Computed values

Calculations on Al5N2P2Sb (R3m) (+1.5% uniaxial strain along [11-20]) with PET-OMat-S (machine-learned potential) yield a softest optical mode frequency at q = 0 (negative if unstable) of 54.32 cm-1.
With rVV10, we obtain for Sb$_2$S$_3$ (antimony trisulfide) (P2$_1$/c, monoclinic) (biaxially strained by +0.8% in the (010) plane) a softest optical mode frequency at q = 0 (negative if unstable) of 26.09 cm-1.
Calculations on B1 In1 N2 (P$\bar{4}$m2, tetragonal) (pressurized to 4.5 GPa) with GGA-PBEsol yield a softest optical mode frequency at q = 0 (negative if unstable) of 245.3 cm-1.
With MACE-MPA-0 (machine-learned potential), we obtain for C1 Ta1 V2 (P6$_3$/mmc, hexagonal) a softest optical mode frequency at q = 0 (negative if unstable) of 21.49 cm-1.